At the DFT-r2SCAN level, the (11-20) face of La2AgSi3 in P-6m2, No. 187 (4.2 Å film) shows a work function Φ of 3.35 eV.
At the DFT-r2SCAN level, the (010) face of TiNiCu2 in P21/m, No. 11 (7.5 Å film) shows a work function Φ of 4.10 eV.
At the BEEF-vdW level, the (10-11) face of Hf10Ga6N in P-31m, No. 162 (8.7 Å film) shows a work function Φ of 3.77 eV.
According to DFT-r2SCAN, the (001) face of Fe2Pd5 in C2/c, No. 15 (3.5 Å film) has a work function Φ of 4.35 eV.
According to DFT-r2SCAN, the (110) surface of ScIrCoIn in F-43m (8.9 Å film) has a work function Φ of 4.23 eV.
According to DFT-r2SCAN, a sheet of NbSn2S4Se2 in C2/m (1 layer) has a work function Φ of 5.62 eV.
At the DFT-r2SCAN level, the (110) face of Sr3Au2Ga4 in C2/m, No. 12 (8.3 Å film) shows a work function Φ of 2.88 eV.
According to optB88-vdW, a (010)-oriented film of AgIn5 (about 13 Å thick, with Cd for the outermost In) has a work function Φ of 4.17 eV.
At the DFT-PBEsol level, a (100)-oriented film of AuCu2In4 (about 11 Å thick (on the ordered crystal's own axes), with Sn for the outermost In) shows a work function Φ of 4.42 eV.
According to HSEsol, the (11-20) face of FeCo3Pd2 in P3m1, No. 156 (3.9 Å film) has a work function Φ of 4.46 eV.
According to BEEF-vdW, the (110) face of Pt2Au in I4/mmm, No. 139 (4.0 Å film) has a work function Φ of 5.82 eV.
At the HSEsol level, the (010) face of Sr3Al2Si2 in Immm, No. 71 (11.9 Å film) shows a work function Φ of 3.36 eV.
At the DFT-r2SCAN level, the (001) face of FeB-type ZrGe (10.7 Å film) shows a work function Φ of 3.76 eV.
At the DFT-PBEsol level, the (101) face of W2Mo5 in I4/mmm, No. 139 (9.3 Å film) shows a work function Φ of 4.02 eV.
According to DFT-PBEsol, a (001) film of LuSn2 (about 8 Å thick, with Dy for the outermost Lu) has a work function Φ of 3.71 eV.
At the DFT-PBEsol level, the (110) face of Rb3As2 in C2/c, No. 15 (6.3 Å film) shows a work function Φ of 1.78 eV.
At the MS2 level, the (0001) face of ScAl2Si2 in P-3m1, No. 164 (12.3 Å film) shows a work function Φ of 4.04 eV.
According to HISS, a (100)-oriented film of BaRh2GeP (about 8 Å thick, with Ru for the outermost Rh) has a work function Φ of 4.17 eV.
According to MS1, the (110) surface of HfRu2Ge in Fm-3m (8.8 Å film) has a work function Φ of 4.15 eV.
At the DFT (LDA) level, a (100)-oriented film of Ti7Nb3 (about 13 Å thick (on the ordered crystal's own axes)) shows a work function Φ of 3.55 eV.
According to DFT-HSE06, the (110) face of MgHfNiZn in F-43m, No. 216 (6.7 Å film) has a work function Φ of 3.99 eV.
According to MGGAC, the (100) face of Pd2Ge in I4/mmm, No. 139 (13.9 Å film) has a work function Φ of 4.75 eV.
At the r²SCAN+rVV10 level, the (10-10) face of Fe2Si in P-62m, No. 189 (22.2 Å film) shows a work function Φ of 4.74 eV.
According to DFT-HSE06, the (100) face of MnCo5Ga2 in I4/mmm, No. 139 (6.0 Å film) (remark: doubtful) has a work function Φ of 4.37 eV.